DFT-PBE run on MgO4SiZn (No. 24) (remark: doubtful) finished: hole mass (harmonic mean over directions) = 3.284 m_e
PBE+D3(BJ) run on ordered InSe0.25S0.75 (No. 1), ε_biax = +1.5% in the (001) plane finished: hole mass (harmonic mean over directions) = 0.320 m_e, energy relative to the unstrained cell = 1.868 meV/atom, mean in-plane stress, positive in tension = 0.866 GPa
mBJ run on AsCs3 (No. 225) finished: hole mass (harmonic mean over directions) = 1.024 m_e
DFT-PBE run on BiS6Sb3, two-dimensional structure finished: hole mass (harmonic mean over directions) = 1.529 m_e
revPBE run on BiO4Se2Y3 (No. 38), ε_biax = +1% in the (010) plane (remark: doubtful: the k-points may have missed a band edge, or a crossing of bands) finished: hole mass (harmonic mean over directions) = 0.718 m_e
DFT-PBE run on GeN2OSi (No. 4), ε_biax = +1.5% in the (100) plane (remark: doubtful) finished: hole mass (harmonic mean over directions) = 6.668 m_e
DFT-PBE run on W2TeO9 (Cmmm) (remark: doubtful) finished: hole mass (harmonic mean over directions) = 1.727 m_e
DFT (LDA) run on ordered W0.5Mo0.5Te2 (No. 8) finished: hole mass (harmonic mean over directions) = 1.489 m_e
LDA+U run on FeCl3, sheet (remark: doubtful) finished: hole mass (harmonic mean over directions) = 1.735 m_e
DFT (LDA) run on ordered Hf0.75Zr0.25S1.5Se0.5 (No. 6), +4.5% equibiaxial strain in (001), other strain components zero finished: hole mass (harmonic mean over directions) = 0.603 m_e, energy relative to the unstrained cell = 44.32 meV/atom, mean in-plane stress, positive in tension = 6.812 GPa
DFT (LDA) run on ordered Ba0.5Ca0.5ZrO3 (No. 123) (remark: doubtful) finished: hole mass (harmonic mean over directions) = 1.244 m_e
SCAN run on MgO6Sn5 (No. 99), +2.25% equibiaxial strain in (001), other strain components zero finished: hole mass (harmonic mean over directions) = 1.450 m_e